First-principles data

Task: estimate the r²SCAN result for the (110) face of MgGaGeN3 [Cc] (remark: may be polar).
Answer: surface energy γ 1.97 J m⁻²

Q: What does r²SCAN give for the (010) face of AgPb16Zr12Ti3O48 [P1]?
A: The surface energy γ is 0.98 J m⁻².

In the lab, Zr (α (hcp), P63/mmc) shows a mean surface energy of 1.9 J/m².
Task: estimate the r²SCAN result for the (10-11) face of α-zirconium.
Answer: surface energy γ 1.73 J m⁻²

Task: estimate the r²SCAN result for the (211) surface of Ta3Rh [Pm-3n].
Answer: surface energy γ 2.96 J m⁻²

Q: What does r²SCAN give for the (201) face of LaPdGa [Pnma] (remark: perhaps lowered by a distortion)?
A: The surface energy γ is 1.08 J m⁻².

Task: estimate the r2SCAN+rVV10 result for the (310) face of Ti2Ga2Al [P4/m].
Answer: surface energy γ 1.89 J m⁻²

Task: estimate the r2SCAN+rVV10 result for the (20-21) face of Sc3SiN2 [P63/mmc].
Answer: surface energy γ 1.75 J m⁻²

Task: estimate the r²SCAN result for the (13-41) face of Ga3VO7 [R3m].
Answer: surface energy γ 1.04 J m⁻²

Q: What does r²SCAN give for the (010) surface of Gd11YAl20O48 [F222] (remark: may be polar)?
A: The surface energy γ is 2.11 J m⁻².

Task: estimate the r²SCAN result for the (10-11) surface of Zr3Ru3Ge2B [P-62m].
Answer: surface energy γ 2.15 J m⁻²

Q: What does r2SCAN+rVV10 give for the (10-11) face of tetraarsenic trisulfide [R-3m] (remark: perhaps lowered by a distortion)?
A: The surface energy γ is 0.47 J m⁻².

Task: estimate the r2SCAN+rVV10 result for the (20-5) surface of Bi3SbTe6 [P21/m] (remark: may be polar).
Answer: surface energy γ 0.24 J m⁻²